At the optB88-vdW//rev-vdW-DF2 level, the reaction Rh(EtCp)(cod)* → Rh(EtCp)* + cod* on Rh(211) (cod: 1,5-cyclooctadiene) (remark: the same calculation in rev-vdW-DF2 missed its lab check; an adsorbate's ring lies on the surface, and has nearly left its metal; the barrier may be far too high, as the path may not begin at the reactant's lowest pose; DFT didn't follow the whole path) shows a transition-state energy relative to the adsorbed reactant of 0.45 eV.